Crystal & Symmetry & Case & Theory & Remark & Step interaction parameter A (E$_{int}$/L = A/w² for step length L and terrace width w) [meV Å] \\
\hline
Ru & P6$_{3}$/mmc, #194 & [-12-10] step on the (10-10) surface, 1 ML high, unreconstructed & GGA-PBEsol & not checked against measurements; not resolved from the numerical error & 426 \\
AlNi & Pm-3m, #221 & [1-11] step on the (110) surface, 1 ML high, unreconstructed & GGA-PBEsol & not checked against measurements; fitted to a few narrow terraces & 340 \\
Cu & Fm-3m, #225 & [1-10] step on the (110) surface, 1 ML high, unreconstructed & GGA-PBEsol & not checked against measurements; not converged with the slab's thickness or the k-mesh; not resolved from the numerical error & 106 \\
Ir & Fm-3m, #225 & [010] step on the (100) surface, 1 ML high, unreconstructed & r²SCAN+rVV10 on rescaled PBEsol geometries & not checked against measurements; not resolved from the numerical error & 252 \\
RuAl & Pm-3m & step along [1-11] on the (110) surface, unreconstructed, one layer high & LDA on rescaled PBEsol geometries & not checked against measurements; not resolved from the numerical error & -12 \\